Simulation summary

At the r2SCAN+D3(BJ) level, Al2CuIr (space group Cmme) shows a density of states within about 0.2 eV of the Fermi level of 0.074 states/eV per atom.

According to MS0, ordered Sn0.5Ge0.3Si0.2 (space group Imm2) has a density of states within about 0.2 eV of the Fermi level of 0.048 states/eV per atom.

At the BEEF-vdW level, Ge5Sr2Zn3 (space group P-4m2) (remark: doubtful) shows a density of states within about 0.2 eV of the Fermi level of 0.361 states/eV per atom.

At the SCAN+rVV10 level, C3Pb3Si4 (space group R3m) (remark: doubtful) shows a density of states within about 0.2 eV of the Fermi level of 0.251 states/eV per atom.

According to TM, FeMo (space group P4/nmm) (remark: not the ground state) has a density of states within about 0.2 eV of the Fermi level of 0.851 states/eV per atom, a mean Fermi velocity of 3.167 10⁵ m/s, a spin polarisation near the Fermi level of 27.11 % and a largest spin moment on one atom of 2.332 μB.

At the DFT (r2SCAN) level, Ru5RhPt2 (space group P3m1) (+0.75% uniaxial strain along [11-20]) shows a density of states within about 0.2 eV of the Fermi level of 1.002 states/eV per atom, an energy relative to the unstrained cell of 0.929 meV/atom and a uniaxial stress, positive in tension of 2.993 GPa.

At the OFR2 level, Co2PdNi3 (space group P2/m) shows a density of states within about 0.2 eV of the Fermi level of 1.020 states/eV per atom, a spin polarisation near the Fermi level of -70.28 % and a largest spin moment on one atom of 1.828 μB.

At the hybrid DFT (HSE06) level, AuGe4 (space group Ccce) (+1.2% biaxial strain in the (010) plane) shows a density of states within about 0.2 eV of the Fermi level of 0.337 states/eV per atom, an energy relative to the unstrained cell of 2.036 meV/atom and a mean in-plane stress, positive in tension of 1.153 GPa.